compound, case, functional, remark, result
"hydroxylated anatase TiO2(001), with 4.7 terminal OH per nm²", "Hf atom (bonded to 4 O, and to 2 O of the surface) of intact adsorbed Hf(OMe)4, coverage 0.78 per nm²", HSE06 ΔSCF on r2SCAN+rVV10 geometries, not checked against measurements; the real surface's full reconstruction is left out; less sure for a transition metal in a compound, core-level Hf 4f7/2 binding-energy shift (relative to Hf bonded to 4 O in gaseous Hf(OMe)4) 0.78 eV
amorphous oxide of Ga and Zn in the atomic ratio 1:1, "O atom (of a hydroxyl; neighbours Ga at 1.83 Å (which has 4 O), Zn at 2.00 Å (4 O); H at 1.035 Å; 1.04 Å from the defect) at interstitial H (charge +1; as a hydroxyl; nearest metals Ga at 2.3 Å, Zn at 2.3 Å, Ga at 2.4 Å, Ga at 2.6 Å and Zn at 2.8 Å), 1 eV broadening, energy scale calibrated to ZnO's measured peak", r2SCAN with half a core hole, not checked against measurements; a learned potential made the glass, peak cross-section of the O K-edge absorption (1st of 3 peaks) 1.09 Mb; peak cross-section of the O K-edge absorption (2nd of 3 peaks) 1.61 Mb; peak cross-section of the O K-edge absorption (3rd of 3 peaks) 0.47 Mb